- bismuthinite (Bi$_2$S$_3$) (space group Pnma, no. 62), (001) plane strained biaxially by +2.4%, remaining dimensions unchanged: PBE+D3(BJ) E(ε) − E(0) 7.395 meV atom⁻¹, ⟨σ$_∥$⟩ (tension positive) 2.033 GPa
- AlAs$_2$Ga$_2$P (space group P3m1, no. 156), +1.2% uniaxial strain parallel to [0001]: PBE0@PBE computed band gap E$_g$ 2.2 eV
- B$_2$FeMo (space group Pmc2$_1$, no. 26), +1% biaxial strain parallel to (100): GGA-PBEsol mean atomic volume 9 Å^3/atom
- AgCuAl2 (space group P2/m), +2.4% biaxial strain in the (001) plane, other dimensions held: EAM (force field) (remark: doubtful: it relaxed to a cell whose proportions differ from the given one's by over 8%; without LO-TO splitting) highest-frequency Γ mode without LO–TO splitting 292 cm⁻¹
- CN$_4$Nb$_5$ (space group R$\bar{3}$m, no. 166), at 3 GPa: r²SCAN mean atomic volume 11 Å^3/atom
- Mg3InGaO6 (space group R3m): mBJ (remark: doubtful) harmonic average of the effective mass of holes over crystal directions 2.671 m0
- Ga$_4$N$_6$ScY (space group Cm, no. 8), (100) plane strained biaxially by +1.6%, remaining dimensions unchanged: r²SCAN computed band gap E$_g$ 2.9 eV
- B$_6$La (space group Pm$\bar{3}$m, no. 221), +3% biaxial strain parallel to (001): GGA-PBE D(E) averaged from about 0.2 eV below to about 0.2 eV above E$_F$ 0.137 states/eV per atom
- InGaN2 (space group Pna21): GGA-PBE mean atomic volume 14 Å^3/atom
- O$_8$Si$_3$W (space group C2/m, no. 12): GGA-PBE bulk modulus B 263 GPa
- AsGa$_2$N$_2$Sb (space group I$\bar{4}$m2, no. 119): GGA-PBE calculated density 5.660 g/cm^3, average nearest-neighbor distance 2.217 Å, cell parameter a 3.811 Å, unit cell dimension c 14.71 Å, average distance from the Sb site to its 4 nearest neighbors 2.225 Å
- Co$_2$Fe$_2$NiPt (space group Amm2, no. 38), +1% biaxial strain parallel to (001): GGA-PBE D(E) averaged from about 0.4 eV below to about 0.4 eV above E$_F$ 0.955 states/eV per atom, spin polarization P close to the Fermi level -59.76 %, maximum site-projected spin moment 2.794 μB, E(ε) − E(0) 0.936 meV atom⁻¹, ⟨σ$_∥$⟩ (tension positive) 1.332 GPa